{"compound": "TiVO4", "space_group": "P212121, no. 19", "method": "WC", "remark": "doubtful: it includes the strain energy of another functional's geometry", "energy of mixing from TiO2 and VO2 in the Pbca structure [meV/atom]": 19.22}